Computed values

- GaInSe2, freestanding sheet: DFT-PBE (remark: doubtful) VBM depth below vacuum 6.0 eV
- Te2W, freestanding sheet: DFT-PBE VBM depth below vacuum 4.7 eV
- GeSe, freestanding sheet, +0.8% uniaxial strain in its plane, at right angles to a shortest lattice vector: DFT-PBE (remark: doubtful) VBM depth below vacuum 6.0 eV
- Bi2GeTe4, freestanding sheet, +2% uniaxial strain along a shortest lattice vector: DFT-r2SCAN (remark: doubtful) VBM depth below vacuum 4.8 eV
- Mg3O4Sn, freestanding sheet: SCAN (remark: doubtful) VBM depth below vacuum 5.4 eV
- BiInSe3, freestanding sheet, +0.75% biaxial strain in its plane: DFT-HSE06 (remark: doubtful) VBM depth below vacuum 6.3 eV
- SSe3Te2Zr3, freestanding sheet: r2SCAN+rVV10 VBM depth below vacuum 5.2 eV
- BiSnSbS4, sheet: WC (remark: doubtful) VBM depth below vacuum 5.8 eV
- GaSe, sheet, on the lattice of GaTe: DFT-HSE06 VBM depth below vacuum 6.0 eV
- MoS2, freestanding sheet, +0.8% uniaxial strain in its plane, at right angles to a shortest lattice vector: DFT-PBEsol VBM depth below vacuum 6.0 eV
- PtS6TiZr, freestanding sheet: DFT-PBE VBM depth below vacuum 6.2 eV
- Cd2SnBr6, sheet: PBE+D3(BJ) VBM depth below vacuum 6.7 eV
- SSn, freestanding sheet: DFT-r2SCAN (remark: doubtful: it relaxed to a cell whose proportions differ from the given one's by over 8%) VBM depth below vacuum 5.0 eV
- Hf2S4Se3TeTi2, freestanding sheet: revPBE (remark: doubtful) VBM depth below vacuum 5.3 eV
- Se2Zr, freestanding sheet: RPBE VBM depth below vacuum 5.6 eV
- WS2, sheet: DFT-HSE06 VBM depth below vacuum 6.1 eV